With r²SCAN-L, we obtain for Cu3Au-type CdPt3 (remark: doubtful) an electronic DOS in a window of about ±0.2 eV centered on the Fermi energy of 0.981 states/eV per atom and a ⟨vF⟩ of 3.977 10⁵ m/s. Calculations on C6MoNb2TaTi2 (C2, no. 5) (-1% biaxial strain in the (001) plane) with HSE06 hybrid DFT yield a volume per atom of 10 Å3/atom. With r2SCAN meta-GGA, we obtain for Hg2Mg2S5Zn (Cm, no. 8) a unit-cell edge length a of 13.35 Å, a b-axis length of 4.029 Å, a lattice constant c of 9.895 Å, a calculated density of 4.831 g/cc, a mean NN distance of 2.425 Å and an angle between the a and c axes of the conventional cell of 119.2 deg. Calculations on half-Heusler RuTeZr with DFT (PBEsol) yield an E_f of -0.7 eV/atom. Calculations on Co2FeSi (Fm-3m) (+2.25% biaxial strain in the (001) plane) with HSE06 hybrid DFT (remark: without LO-TO splitting) yield an ω_max(Γ) of 316 cm^-1. With DFT (PBEsol), we obtain for Mg4S2Se2TeZn (Cm, no. 8) a shear modulus (VRH average) of 17.18 GPa, a Young's modulus E in the Hill approximation of 46.33 GPa, a highest zone-center phonon frequency of the computed cell of 361.1 cm^-1, an energy of mixing ΔE_mix (reference states: Mg4ZnS2Se3 and Mg4ZnS2Te3, both in space group Imm2) of 12.52 meV atom⁻¹, a ν_VRH of 0.349 and an isotropic aggregate VP of 4.664 km/s. With HSE06 hybrid DFT, we obtain for AsBSi2 (I-42d, no. 122) (-0.75% biaxial strain in the (001) plane) an ε⊥ (normal to the (001) plane) of 0.479 %. Calculations on Ir2PtCuAl4 (C222) with DFT (PBEsol) yield an electronic DOS in a window of about ±0.2 eV centered on the Fermi energy of 0.312 states/eV per atom, a shear modulus (VRH average) of 93.62 GPa, a Young's modulus E in the Hill approximation of 243.3 GPa, a ν_VRH of 0.299, an isotropic aggregate VP of 5.357 km/s and a speed of sound (shear waves, polycrystal) of 2.866 km/s.